orthorhombic SiS₂ in Ibam was studied in r²SCAN+rVV10, where its B_0 equals 17 GPa.
BaSCl in Immm was studied in r²SCAN+rVV10, where its V/N equals 31.9 Å³/atom.
Within r²SCAN+rVV10, ZrCl₄(111) surface in P2/c is found to have a surface energy γ of 0.19 J/m^2.
ZrSnTe4 in Cmc21 was studied in HSE, where its theoretical E_g^dir equals 0.70 eV.
Sr₂NdRuO₆(010) surface in Pc was studied in r²SCAN (remark: 4f levels left out), where its ionization energy equals 4.81 eV.
Within r²SCAN+U, GeVF₅ in C2/c is found to have an E_f of -2.73 eV/atom.
Within diffusion Monte Carlo on cohesion (with LDA's fixed nodes, against r²SCAN+rVV10), BeTe in F-43m is found to have a DMC correction to E_coh of -0.26 eV/atom.
Within rev-vdW-DF2, TmTe₅ in Cmcm is found to have a ρ_calc of 6.43 g/cm^3, an energy relative to competing phases of 89 meV atom⁻¹ and a DOS at E_F of 0.31 per eV per atom.
LiCdCl3 in C2/m was studied in r²SCAN, where its theoretical electronic band gap equals 4.47 eV.
Within r²SCAN, Sr3Pd3Ga2 in Pnma is found to have a net magnetization of 0.00 μB per atom.
SnP2Se6 in R3 was studied in derived from DFT (r²SCAN), where its band gap of the r2SCAN starting point for G0W0 equals 0.94 eV.
ZrMoO₄ in I4₁/amd was studied in r²SCAN+U, where its shear modulus equals 141 GPa and its Young modulus equals 360 GPa.